formula	space group	system	method	remark	Y 3d core-level shift relative to the same site in the perfect crystal [eV]	Y 3d core-level shift with respect to the site-averaged pristine bulk value [eV]
cubic Y2O3	Ia-3	Zr on Y's site next to a vacancy of O, charge -1, on the Y site with 6 O at 2.25 to 2.33 Å, atom: Y with 5 O at 2.23 to 2.34 Å, 2.3 Å from the defect	PBEsol ΔSCF on r²SCAN geometries	such values missed their lab check, which had only other elements; the ground state's spin is unsure; less sure, as charge may have moved towards the hole	-0.77	-0.79